Calculated properties

1. zinc-blende GaAs in F-43m, Os on Ga's site, charge +1, atom: As with 1 Os at 2.37 Å and 3 Ga at 2.50 Å, 2.4 Å from the defect: DFT (r2SCAN) Bader charge of As (ground state) -0.43 e, change in the Bader charge of As (from the perfect crystal) 0.24 e